First-principles data

## triclinic C9H11ClN2O in P-1, at 2 GPa
optB88-vdW results
calculated energy band gap: 2.7 eV

## rhombohedral Cu12Si5 in R32
DFT (PBEsol) results
calculated energy band gap: 0.0 eV

## monoclinic NbWCoAl6 in P2
vdW-DF2 results
calculated energy band gap: 0.0 eV

## trigonal PdTeSe in P-3m1
rMS-RPBEl results
calculated energy band gap: 0.0 eV